Calculations on Ge dissolved in VN in P-6m2 (chemical potentials bounded by the elemental phases or spontaneous vacancy formation, competing compounds not considered) with optB86b-vdW on r²SCAN geometries (remark: the same calculation in r2SCAN missed its lab check; this route is in doubt) yield an equilibrium activation energy of diffusion by V vacancies, from its most stable site (V-rich) of 7.59 eV, an equilibrium activation energy of diffusion by N vacancies, from its most stable site (V-rich) of 4.25 eV, an equilibrium activation energy of diffusion by V vacancies, from its most stable site (N-rich) of 4.23 eV and an equilibrium activation energy of diffusion by N vacancies, from its most stable site (N-rich) of 11.84 eV.